First-principles data

r²SCAN+rVV10//rev-vdW-DF2 predicts that MoCl4 adsorbed on Mo(110) (remark: the same calculation in rev-vdW-DF2 missed its lab check on binding energies; some starts fell apart, so it may be short-lived) has a ΔG of adsorption at 200 °C and a pressure of 10 Pa, harmonic adsorbate model of -4.47 eV, a ΔG of adsorption at 300 °C and a pressure of 10 Pa, harmonic adsorbate model of -4.18 eV and a ΔG of adsorption at 400 °C and a pressure of 10 Pa, harmonic adsorbate model of -3.90 eV. optB88-vdW//rev-vdW-DF2 gives cyclo[CH(CH(CH3)2)CH2CH2CH(CH3)CH2CH2] adsorbed on Ru(10-15) (remark: the same calculation in rev-vdW-DF2 missed its lab check on binding energies) a ΔG of adsorption at 200 °C and a pressure of 10 Pa, harmonic adsorbate model of -0.18 eV, a ΔG of adsorption at 300 °C and a pressure of 10 Pa, harmonic adsorbate model of 0.09 eV and a ΔG of adsorption at 400 °C and a pressure of 10 Pa, harmonic adsorbate model of 0.36 eV. optB88-vdW//rev-vdW-DF2 gives adsorbed SiH2F2 on Si-terminated tetragonal MoSi2(112) (remark: the same calculation in rev-vdW-DF2 missed its lab check on binding energies) a ΔG of adsorption at 200 °C and a pressure of 10 Pa, harmonic adsorbate model of 0.78 eV, a ΔG of adsorption at 300 °C and a pressure of 10 Pa, harmonic adsorbate model of 0.99 eV and a ΔG of adsorption at 400 °C and a pressure of 10 Pa, harmonic adsorbate model of 1.20 eV. RPBE//rev-vdW-DF2 gives SiO(ads) on Al3Ti(110) with Al termination (remark: the same calculation in rev-vdW-DF2 missed its lab check on binding energies; some starts fell apart, so it may be short-lived) a ΔG of adsorption at 200 °C and a pressure of 10 Pa, harmonic adsorbate model of -0.66 eV, a ΔG of adsorption at 300 °C and a pressure of 10 Pa, harmonic adsorbate model of -0.41 eV and a ΔG of adsorption at 400 °C and a pressure of 10 Pa, harmonic adsorbate model of -0.16 eV. optB88-vdW//rev-vdW-DF2 predicts that CH3F/CoSi(100) with mixed Co/Si termination (remark: the same calculation in rev-vdW-DF2 missed its lab check on binding energies) has a ΔG of adsorption at 200 °C and a pressure of 10 Pa, harmonic adsorbate model of 0.66 eV, a ΔG of adsorption at 300 °C and a pressure of 10 Pa, harmonic adsorbate model of 0.86 eV and a ΔG of adsorption at 400 °C and a pressure of 10 Pa, harmonic adsorbate model of 1.06 eV. r²SCAN+rVV10//rev-vdW-DF2 predicts that N2 on Co(0001) (remark: the same calculation in rev-vdW-DF2 missed its lab check on binding energies) has a ΔG of adsorption at 200 °C and a pressure of 10 Pa, harmonic adsorbate model of 0.50 eV, a ΔG of adsorption at 300 °C and a pressure of 10 Pa, harmonic adsorbate model of 0.72 eV and a ΔG of adsorption at 400 °C and a pressure of 10 Pa, harmonic adsorbate model of 0.94 eV. rev-vdW-DF2 predicts that CH3NH2 adsorbed on Si-terminated ZrSi2(021) (axes c < a < b) (remark: this method missed its lab check on binding energies) has a ΔG of adsorption at 200 °C and a pressure of 10 Pa, harmonic adsorbate model of 0.20 eV, a ΔG of adsorption at 300 °C and a pressure of 10 Pa, harmonic adsorbate model of 0.44 eV and a ΔG of adsorption at 400 °C and a pressure of 10 Pa, harmonic adsorbate model of 0.69 eV. r²SCAN+rVV10//rev-vdW-DF2 gives SiClI3 adsorbed on Si-terminated PtSi(011) (axes b < a < c) (remark: the same calculation in rev-vdW-DF2 missed its lab check on binding energies; a pose with a barely broken bond is lower; some starts fell apart, so it may be short-lived) a ΔG of adsorption at 200 °C and a pressure of 10 Pa, harmonic adsorbate model of 0.59 eV, a ΔG of adsorption at 300 °C and a pressure of 10 Pa, harmonic adsorbate model of 0.86 eV and a ΔG of adsorption at 400 °C and a pressure of 10 Pa, harmonic adsorbate model of 1.12 eV.